Calculated properties

zinc-blende HfC, +2.4% uniaxial strain along [111] | MS2 | calculated smallest direct gap: 0.387 eV